{"formula": "rutile-structured TiO2 with 1 lead substituted for titanium and 2 interstitially incorporated hydrogen per 8 formula units", "case": "most stable configuration found, fully relaxed cell, monoclinic Cm, parent rutile axes with a ≤ b, monodomain, constant strain, T = 0 K", "xc": "DFT (LDA)", "remark": "the same calculation in r2SCAN+rVV10 missed its lab check; undoped rutile TiO2 comes out much too soft", "static relative permittivity εr (lowest principal value)": 25.8, "intermediate principal static relative permittivity": 46.6, "maximum static dielectric eigenvalue ε_max": 67.9}
{"formula": "TiO2/HfO2 superlattice (rutile phase, (110) stacking)", "case": "single-domain P-1 phase at 0 K, repeating sequence of 2 and 1 cation layers, strain clamped at the stress-free state, undistorted rutile axes with a ≤ b", "xc": "r2SCAN+rVV10 with PBEsol's Born charges and ε∞", "remark": "this method missed its lab check; the rutile cell can't hold a distortion that may lower it; undoped rutile TiO2 comes out much too soft", "static relative permittivity εr (lowest principal value)": 25.4, "intermediate principal static relative permittivity": 59.7, "maximum static dielectric eigenvalue ε_max": 143}
{"formula": "Be-doped rock-salt MgO (1 Be replacing Mg in 16 formula units)", "case": "(001) film clamped to the lattice of VN, space group Cm, pseudocubic axes a ≤ b, single domain at 0 K and fixed strain", "xc": "r2SCAN+rVV10 with PBEsol's Born charges and ε∞", "remark": "this method missed its lab check; r2SCAN+rVV10 misses the rise in permittivity seen in real (Be,Mg)O films", "static relative permittivity εr (lowest principal value)": 8.67, "intermediate principal static relative permittivity": 9.39, "maximum static dielectric eigenvalue ε_max": 11.8}
{"formula": "Be-doped rock-salt MgO (4 Be replacing Mg in 16 formula units)", "case": "one quasi-random cell, (111) film at -2% biaxial strain, space group P1, pseudocubic axes a ≤ b ≤ c, single domain at 0 K and fixed strain", "xc": "r2SCAN+rVV10 with PBEsol's Born charges and ε∞", "remark": "this method missed its lab check; for one orientation of the dopants; r2SCAN+rVV10 misses the rise in permittivity seen in real (Be,Mg)O films", "static relative permittivity εr (lowest principal value)": 8.35, "intermediate principal static relative permittivity": 9.95, "maximum static dielectric eigenvalue ε_max": 10.1}
{"formula": "anatase TiO2 supercell of 8 formula units with 1 P substituting for Ti and 1 N for O", "case": "lowest-energy configuration in the search, zero-stress geometry, symmetry P1, a ≤ b along the parent anatase axes, single-domain crystal at constant strain, 0 K", "xc": "DFT-PBEsol", "remark": "the same calculation in r2SCAN+rVV10 missed its lab check; the cell is polar, so this may be a frozen ferroelectric's response", "static relative permittivity εr (lowest principal value)": 22.4, "intermediate principal static relative permittivity": 50.7, "maximum static dielectric eigenvalue ε_max": 53.7}
{"formula": "Zr-alloyed CaTiO3 perovskite with 1 Zr on the Ti sublattice per 8 formula units", "case": "stress-free, space group P1, pseudocubic axes a ≤ b ≤ c, single domain at 0 K and fixed strain", "xc": "DFT-PBEsol", "remark": "the same calculation in r2SCAN+rVV10 missed its lab check; the cell is polar, so this may be a frozen ferroelectric's response; r2SCAN+rVV10 overestimates undoped CaTiO3's permittivity", "static relative permittivity εr (lowest principal value)": 109, "intermediate principal static relative permittivity": 122, "maximum static dielectric eigenvalue ε_max": 166}
{"formula": "a (111) superlattice of perovskite SrTiO3 and LaAlO3", "case": "2 and 2 cation planes in turn, stress-free, space group P1, pseudocubic axes a ≤ b ≤ c, single domain at 0 K and fixed strain", "xc": "DFT-PBEsol", "remark": "the same calculation in r2SCAN+rVV10 missed its lab check; functionals give different space groups; the cell is polar, so this may be a frozen ferroelectric's response; omits the quantum motion that keeps real SrTiO3 non-polar", "static relative permittivity εr (lowest principal value)": 44.2, "intermediate principal static relative permittivity": 44.4, "maximum static dielectric eigenvalue ε_max": 46.2}
{"formula": "rutile TiO2 with 2 Al for Ti and 1 O vacancy in 16 formula units", "case": "lowest arrangement found, (110) film clamped to the lattice of SnO2, space group P1, the ideal rutile cell's axes a ≤ b, single domain at 0 K and fixed strain", "xc": "DFT-PBEsol", "remark": "the same calculation in r2SCAN+rVV10 missed its lab check; the rutile cell can't hold a distortion that may lower it; for one orientation of the dopants; the cell is polar, so this may be a frozen ferroelectric's response; undoped rutile TiO2 comes out much too soft", "static relative permittivity εr (lowest principal value)": 37.0, "intermediate principal static relative permittivity": 44.0, "maximum static dielectric eigenvalue ε_max": 84.0}
{"formula": "Y-doped rutile TiO2 with 2 Y replacing Ti and 1 O vacancy per 8 formula units", "case": "lowest-energy configuration found, (001) film under 0% biaxial strain, space group Imm2, ideal rutile axes with a ≤ b, single domain, 0 K, constant strain", "xc": "r2SCAN+rVV10 with PBEsol's Born charges and ε∞", "remark": "this method missed its lab check; undoped rutile TiO2 comes out much too soft", "static relative permittivity εr (lowest principal value)": 13.6, "intermediate principal static relative permittivity": 44.5, "maximum static dielectric eigenvalue ε_max": 45.1}
{"formula": "Ge-alloyed BaTiO3 perovskite with 1 Ge on the Ti sublattice per 8 formula units", "case": "R3m symmetry, cell clamped at its zero-stress size and shape, pseudocubic a ≤ b ≤ c, single domain, T = 0 K", "xc": "DFT (LDA)", "remark": "the same calculation in r2SCAN+rVV10 missed its lab check; the cell is polar, so this may be a frozen ferroelectric's response", "static relative permittivity εr (lowest principal value)": 77.4, "intermediate principal static relative permittivity": 131, "maximum static dielectric eigenvalue ε_max": 131}
{"formula": "RP-phase Ca4Hf3O10", "case": "stress-free, space group P21/c, the ideal Ruddlesden-Popper cell's axes a ≤ b, single domain at 0 K and fixed strain", "xc": "DFT-PBEsol", "remark": "the Ruddlesden-Popper cell can't hold tilts that may lower it", "static relative permittivity εr (lowest principal value)": 20.7, "intermediate principal static relative permittivity": 23.7, "maximum static dielectric eigenvalue ε_max": 24.6}
{"formula": "rutile-phase TiO2 containing 1 La and 1 P in place of Ti atoms per 8 formula units", "case": "lowest in energy of the configurations sampled, zero-stress P1 structure, undistorted rutile axes a ≤ b, monodomain at 0 K with strain held fixed", "xc": "r2SCAN+rVV10 with PBEsol's Born charges and ε∞", "remark": "this method missed its lab check; the rutile cell is partly reconstructed; undoped rutile TiO2 comes out much too soft", "static relative permittivity εr (lowest principal value)": 13.9, "intermediate principal static relative permittivity": 27.2, "maximum static dielectric eigenvalue ε_max": 32.5}
{"formula": "Al-doped rutile TiO2 with 2 Al replacing Ti and 1 O vacancy per 16 formula units", "case": "lowest arrangement found, (100) film at 0% biaxial strain, space group Fmm2, the ideal rutile cell's axes, single domain at 0 K and fixed strain", "xc": "r2SCAN+rVV10 with PBEsol's Born charges and ε∞", "remark": "this method missed its lab check; functionals give different space groups; the cell is polar, so this may be a frozen ferroelectric's response; undoped rutile TiO2 comes out much too soft", "static relative permittivity εr (lowest principal value)": 63.2, "intermediate principal static relative permittivity": 128, "maximum static dielectric eigenvalue ε_max": 950}
{"formula": "Zr-alloyed SrTiO3 perovskite with 1 Zr on the Ti sublattice per 4 formula units", "case": "(111) film at 0% biaxial strain, space group P1, pseudocubic axes a ≤ b ≤ c, single domain at 0 K and fixed strain", "xc": "DFT-PBEsol", "remark": "the same calculation in r2SCAN+rVV10 missed its lab check; for one orientation of the dopants; the cell is polar, so this may be a frozen ferroelectric's response; omits the quantum motion that keeps real SrTiO3 non-polar", "static relative permittivity εr (lowest principal value)": 50.7, "intermediate principal static relative permittivity": 86.4, "maximum static dielectric eigenvalue ε_max": 108}
{"formula": "TiO2 (rutile)", "case": "(110) film strained 25% of the way to the lattice of SnO2, space group Ima2, the ideal rutile cell's axes a ≤ b, single domain at 0 K and fixed strain", "xc": "DFT (LDA)", "remark": "the same calculation in r2SCAN+rVV10 missed its lab check; functionals disagree on whether it's polar; the cell is polar, so this may be a frozen ferroelectric's response; its symmetry isn't settled; undoped rutile TiO2 comes out much too soft", "static relative permittivity εr (lowest principal value)": 142, "intermediate principal static relative permittivity": 233, "maximum static dielectric eigenvalue ε_max": 1130}
{"formula": "perovskite phase of SrTiO3", "case": "(110) film at +2% biaxial strain, space group Cc, pseudocubic axes a ≤ b, single domain at 0 K and fixed strain", "xc": "DFT (LDA)", "remark": "the same calculation in r2SCAN+rVV10 missed its lab check; a very soft mode makes the permittivity uncertain normal to the film; the cell is polar, so this may be a frozen ferroelectric's response; its symmetry isn't settled; omits the quantum motion that keeps real SrTiO3 non-polar", "static relative permittivity εr (lowest principal value)": 103, "lower bound on the middle principal static permittivity": 170, "maximum static dielectric eigenvalue ε_max": 290}
{"formula": "rutile TiO2 with 2 Al for Ti and 1 O vacancy in 8 formula units", "case": "lowest arrangement found, (101) film at -2% biaxial strain, space group P1, the ideal rutile cell's axes, single domain at 0 K and fixed strain", "xc": "r2SCAN+rVV10 with PBEsol's Born charges and ε∞", "remark": "this method missed its lab check; undoped rutile TiO2 comes out much too soft", "static relative permittivity εr (lowest principal value)": 26.6, "intermediate principal static relative permittivity": 35.5, "maximum static dielectric eigenvalue ε_max": 61.2}
{"formula": "perovskite LaAlO3", "case": "(001) film at +1% biaxial strain, space group Imma, pseudocubic axes a ≤ b, single domain at 0 K and fixed strain", "xc": "DFT-PBEsol", "remark": "not checked against measurements", "static relative permittivity εr (lowest principal value)": 25.4, "intermediate principal static relative permittivity": 26.2, "maximum static dielectric eigenvalue ε_max": 32.7}
{"formula": "(001)-oriented anatase TiO2/SiO2 superlattice", "case": "2 and 2 cation planes in turn, stress-free, space group P21/m, the ideal anatase cell's axes a ≤ b, single domain at 0 K and fixed strain", "xc": "DFT (LDA)", "remark": "the same calculation in r2SCAN+rVV10 missed its lab check", "static relative permittivity εr (lowest principal value)": 10.2, "intermediate principal static relative permittivity": 14.8, "maximum static dielectric eigenvalue ε_max": 15.9}
{"formula": "anatase TiO2:Dy,Ta (1 Dy and 1 Ta at Ti sites, 8-formula-unit cell)", "case": "minimum-energy arrangement among those tried, cell and ions relaxed to zero stress, Cm, a ≤ b along the undistorted anatase axes, single-domain state, fixed cell, 0 K", "xc": "DFT (LDA)", "remark": "the same calculation in r2SCAN+rVV10 missed its lab check; a very soft mode makes the permittivity uncertain along one axis; functionals disagree on whether it's polar; the cell is polar, so this may be a frozen ferroelectric's response", "static relative permittivity εr (lowest principal value)": 21.7, "intermediate principal static relative permittivity": 48.8, "maximum static dielectric eigenvalue ε_max": 127}
{"formula": "Ba-alloyed SrTiO3 perovskite with 6 Ba on the Sr sublattice per 8 formula units", "case": "one quasi-random cell, stress-free, space group Cm, pseudocubic axes a ≤ b ≤ c, single domain at 0 K and fixed strain", "xc": "DFT-PBEsol", "remark": "the same calculation in r2SCAN+rVV10 missed its lab check; functionals disagree over twofold along one direction; the cell is polar, so this may be a frozen ferroelectric's response; omits the quantum motion that keeps real SrTiO3 non-polar", "static relative permittivity εr (lowest principal value)": 45.6, "intermediate principal static relative permittivity": 88.5, "maximum static dielectric eigenvalue ε_max": 98.7}
{"formula": "rutile TiO2 with 1 Hf for Ti in 8 formula units", "case": "(101) film clamped to the lattice of MoO2, space group P1, the ideal rutile cell's axes, single domain at 0 K and fixed strain", "xc": "DFT (LDA)", "remark": "the same calculation in r2SCAN+rVV10 missed its lab check; for one orientation of the dopants; the cell is polar, so this may be a frozen ferroelectric's response; undoped rutile TiO2 comes out much too soft", "static relative permittivity εr (lowest principal value)": 95.6, "intermediate principal static relative permittivity": 182, "maximum static dielectric eigenvalue ε_max": 205}
{"formula": "rutile TiO2", "case": "(111) film at -1% biaxial strain, space group C2/m, the ideal rutile cell's axes a ≤ b, single domain at 0 K and fixed strain", "xc": "DFT (LDA)", "remark": "the same calculation in r2SCAN+rVV10 missed its lab check; functionals disagree over twofold along one direction; undoped rutile TiO2 comes out much too soft", "static relative permittivity εr (lowest principal value)": 127, "intermediate principal static relative permittivity": 184, "maximum static dielectric eigenvalue ε_max": 288}
{"formula": "rutile TiO2 supercell (8 formula units) with 1 Al substituting for Ti and 1 F for O", "case": "most stable configuration found, fully relaxed cell, monoclinic Cm, parent rutile axes with a ≤ b, monodomain, constant strain, T = 0 K", "xc": "DFT-PBEsol", "remark": "the same calculation in r2SCAN+rVV10 missed its lab check; the cell is polar, so this may be a frozen ferroelectric's response; undoped rutile TiO2 comes out much too soft", "static relative permittivity εr (lowest principal value)": 81.2, "intermediate principal static relative permittivity": 83.5, "maximum static dielectric eigenvalue ε_max": 172}